Calculated properties

compound & space group & system & method & formation energy ΔE_f with the Fermi level at the center of the bandgap [eV] \\
\hline
InSbSe & Pm & S on Se's site, site 1a at 0.6 0 0.86, in the growth that favours it most & r2SCAN+rVV10 with HSE06 band edges & 0.06 \\